Compound; Space group; Case; experiment; Method; Result
Sr4ON2; Cmc2_1; -; -; r²SCAN+rVV10; "ρ 4.75 g/cm3; decomposition energy ΔE_d (compound minus competing phases) 62 meV/atom; cohesion energy 4.22 eV per atom"
AgCuF3; P-1; -; -; r²SCAN+U; "ρ 6.10 g/cm3; decomposition energy ΔE_d (compound minus competing phases) 0 meV/atom"
strontium lanthanum rhenium oxide (SrLa2Re4O12); R3; no spin; -; HSE06 hybrid DFT; ρ 8.50 g/cm3
NaFe4Sb12; P1; -; -; r2SCAN meta-GGA; "ρ 6.81 g/cm3; decomposition energy ΔE_d (compound minus competing phases) 203 meV/atom; cohesion energy 2.81 eV per atom; total density of states (TDOS) at E_F 0.43 per eV per atom"
strontium magnesium oxide (Sr2Mg3O5); C2/m; -; -; r2SCAN meta-GGA; "ρ 4.29 g/cm3; decomposition energy ΔE_d (compound minus competing phases) 79 meV/atom; cohesion energy 5.19 eV per atom"
SrBiCdFeO6; P21; -; -; r²SCAN+U; "ρ 7.33 g/cm3; decomposition energy ΔE_d (compound minus competing phases) 37 meV/atom"
Fe-Ni-Ir compound Fe2Ni2Ir; P6_3/mmc; -; -; r2SCAN meta-GGA; "ρ 11.47 g/cm3; decomposition energy ΔE_d (compound minus competing phases) 199 meV/atom; cohesion energy 5.11 eV per atom; total density of states (TDOS) at E_F 0.79 per eV per atom"
β-K2SO4-type barium orthosilicate; -; -; density 5.4 g/cm³; r2SCAN meta-GGA; "ρ 5.44 g/cm3; cohesion energy 6.14 eV per atom"
scandium indium nitride (Sc2In2N3); P-3m1; -; -; r2SCAN meta-GGA; "ρ 5.65 g/cm3; decomposition energy ΔE_d (compound minus competing phases) 391 meV/atom; cohesion energy 4.77 eV per atom; total density of states (TDOS) at E_F 0.16 per eV per atom"
vanadium molybdenum oxide (V2MoO4); P4_122; -; -; r²SCAN+U; "ρ 5.38 g/cm3; decomposition energy ΔE_d (compound minus competing phases) 89 meV/atom"
lanthanum rhodium aluminum silicide (LaRhAl4Si2); I4mm; -; -; r2SCAN meta-GGA; "ρ 4.61 g/cm3; decomposition energy ΔE_d (compound minus competing phases) 96 meV/atom; cohesion energy 4.72 eV per atom; total density of states (TDOS) at E_F 0.26 per eV per atom"
ZnGa(CN2)N; P6_3mc; -; -; r²SCAN+rVV10; "ρ 5.25 g/cm3; decomposition energy ΔE_d (compound minus competing phases) 224 meV/atom; cohesion energy 4.59 eV per atom"